Computed values

amorphous indium gallium oxide with an atomic In:Ga ratio of 3:1, O vacancy holding one H (charge 0; as H on metal; the missing O was bonded to 2 In and 1 Ga; nearest metals In at 2.0 Å, In at 2.1 Å, In at 3.4 Å, In at 3.5 Å and In at 3.7 Å) / DFT-r2SCAN (remark: not checked against measurements; a learned potential made the glass; this form is never the stable one in HSE06) / second-moment width √M_2 of the full In, Ga and H ESR hyperfine envelope 299.2 mT / second-moment width √M_2 of the full In, Ga and H ESR hyperfine envelope omitting the nucleus with the largest share of M_2 148.7 mT / unpaired-spin participation ratio relative to the cell size (about 180 atoms) 0.040
Rh in Fm-3m, freestanding 0.66 nm (111) film, 3-atomic-layer film with current flowing along [1-21] at 300 K / RPBE on rescaled r²SCAN geometries (remark: not checked against measurements) / conductance per unit width in the ballistic limit (Fermi energy shifted by -0.2 eV) 18.0 G₀/nm / conductance per unit width in the ballistic limit (Fermi energy shifted by -0.1 eV) 18.0 G₀/nm / conductance per unit width in the ballistic limit (Fermi energy shifted by +0.1 eV) 16.5 G₀/nm / conductance per unit width in the ballistic limit (Fermi energy shifted by +0.2 eV) 17.1 G₀/nm
free pair of neutral silver and antimony atoms, lowest electronic state found, head-on collision, vs. center-of-mass energy / scalar-relativistic PBE0 (remark: not checked against measurements) / apsis of the collision at 1 eV 2.039 Å / apsis of the collision at 3 eV 1.926 Å / apsis of the collision at 10 eV 1.726 Å / apsis of the collision at 30 eV 1.497 Å / apsis of the collision at 100 eV 1.229 Å / apsis of the collision at 300 eV 0.977 Å
gaseous SiMe2(NMe2), name: (dimethylamido)dimethylsilicon / CCSD(T)//ωB97X-D3(BJ) (remark: not checked against measurements) / vertical IP 6.38 eV / adiabatic ionization potential 5.43 eV / vertical electron affinity 0.26 eV / AEA 0.89 eV / E(neutral) − E(anion) at the anion's equilibrium geometry 1.64 eV
gaseous RhO3⁻, triplet, anion of: rhodium trioxide / ωB97X-D3(BJ) / center–ligand internuclear distance R(Rh–O) 1.719 Å / O–Rh–O interatomic angle 120 degrees
(101) surface of α-cristobalite SiO2 with a single-silanol density of 4.9 nm⁻², N atom (in a molecule with no bond to the surface; bonded to H and 2 C; donating an H bond to O) of intact adsorbed pyrrole, at a coverage of 0.61/nm² / r²SCAN on r²SCAN+rVV10 geometries / N Bader charge (ground state) -1.35 e / Bader atomic charge q(N) in the core-hole final state, hole charge counted -1.30 e / increase in the adsorbate's Bader electron population with the core hole (an overestimate of the charge transfer) 0.08
bare Si(100), with buckled dimers (p(2×2)), surface Si atom (bonded to 3 Si, and to Ti of the adsorbate; 0.1 Å below the adsorbate-free surface's top heavy atom; one of 2 alike) beside intact adsorbed Ti(NMe2)4, coverage 0.85 per nm² / r²SCAN+rVV10 (remark: partly dissociated, with a bond stretched by over 18%) / smallest bonded Si–Si distance 2.35 Å / longest Si–Si bond length 2.38 Å / Si(surface)-Ti(adsorbate) bond distance 3.03 Å
gaseous AsHBr2, name: dibromoarsine / B2GP-PLYP-D3(BJ)//ωB97X-D3(BJ) / vertical IP 9.86 eV
barium-doped tetragonal ZrO2 (space group P42/nmc) with Ba on 3.12% of its cation sites and compensating vacancies on 1.56% of its O sites, Zr31BaO63 SQS supercell, one configuration, matched to the polar phase's (001) plane at 0% biaxial strain, own lowest-energy orientation / HSE06 on r²SCAN+rVV10 geometries (remark: not checked against measurements) / highest occupied energy level vs. that of the ferroelectric Pca2_1 film, aligned on the anions -0.05 eV / CBM relative to the polar Pca21 film's CBM, anion-aligned 0.26 eV
zinc-blende GaP in F-43m, B migration by the interstitial mechanism, path: the lowest for long-range travel, charge +1 / DFT-HSE06 (remark: not checked against measurements) / minimum eigenvalue of ΔP_ij = P_ij(saddle) − ⟨P_ij(ground state)⟩, averaged over orientations, P being the elastic dipole tensor (positive for expansion) -6.2 eV / middle eigenvalue of ΔP = P_saddle − ⟨P_ground state⟩, with ⟨ ⟩ the average over orientations (positive for lattice expansion) -1.8 eV / largest principal value of the saddle-point elastic dipole tensor relative to the orientationally averaged ground-state dipole tensor (positive for lattice expansion) 0.0 eV
amorphous InGaZnO4, Zn atom (bonded to 4 O; 2.65 Å from the defect) at an O vacancy holding two H (charge +2; as one H on metal and a hydroxyl; the missing O was bonded to 1 Ga and 3 Zn; nearest metals Zn at 1.8 Å, Zn at 1.9 Å, Zn at 2.7 Å, Ga at 3.1 Å and In at 3.4 Å) / HSE06 on r²SCAN geometries (remark: such values missed their lab check; a learned potential made the glass) / C_Q (e²qQ/h) of ⁶⁷Zn -23.6 MHz
a-Si:H with 10 at.% H (H12Si108 model), one CO molecule, one simulation cell's bottleneck, ring of 16 Si atoms, centered 1.37 Å from the closest atom of the pristine glass, closest contact C···H = 1.89 Å / PBE0-D3(BJ) on r²SCAN+rVV10 geometries (remark: not checked against measurements; a learned potential made the glass; for the intact gas, which may also react with the glass) / permeation barrier (highest point on the lowest-barrier path through the glass, relative to the free gas) 1.38 eV / overall diffusion barrier along the optimal minimum-energy path (MEP) through the glass, referenced to the lowest-energy site 1.40 eV
free pair of neutral magnesium and bismuth atoms, lowest state identified, spin-unrestricted SCF / scalar-relativistic r²SCAN / total spin squared ⟨S²⟩ at an interatomic distance of 1.2 Å 0.77 / total spin squared ⟨S²⟩ at an interatomic distance of 1.3 Å 0.77 / total spin squared ⟨S²⟩ at an interatomic distance of 1.4 Å 0.77 / total spin squared ⟨S²⟩ at an interatomic distance of 1.5 Å 0.77 / total spin squared ⟨S²⟩ at an interatomic distance of 1.6 Å 0.77 / total spin squared ⟨S²⟩ at an interatomic distance of 1.8 Å 0.78
Al1 Hf1 in Cmcm, Al self-interstitial (Al_i) / r²SCAN + transition-state theory with r²SCAN vibrations (remark: this method missed its lab check on diffusion in compounds) / log10 of the defect diffusion coefficient along the a axis in cm²/s at 300 °C -4.8
calcium-doped tetragonal Hf0.5Zr0.5O2 (space group P42/nmc) with Ca on 6.25% of its cation sites and compensating vacancies on 3.12% of its O sites, Hf15Zr15Ca2O62 SQS supercell, one configuration, matched to the polar phase's (001) plane at +2% biaxial strain, own lowest-energy orientation / r²SCAN+rVV10 (remark: not checked against measurements; the tetragonal cell is distorted, and is tetragonal only on average) / shortest cell edge in the pseudocubic setting 5.041 Å / intermediate axis length of the pseudocubic unit cell 5.146 Å / largest pseudocubic lattice parameter 5.362 Å
interstitial H in amorphous Ga-Zn oxide (Ga:Zn = 5:1), 174-atom sample no. 8, Fermi level at the conduction band minimum, against ½H2 / DFT-r2SCAN (remark: a learned potential made the glass; not checked against measurements) / formation energy of the energetically most favourable site, charge +1 -0.36 eV / most-stable-site formation energy (charge -1, only hydridic H counted at -1) 0.50 eV / energy of formation at the most favourable site as a hydroxyl group with two neighbouring trapped electrons (charge -1) 0.35 eV